Computed values

one chlorine atom introduced into the amorphous Ta4N structure (average over simulation cells) was studied in r2SCAN on a learned potential's geometries (remark: a learned potential made the glass), where its mean elementary jump distance along the easiest system-spanning path equals 1.6 Å.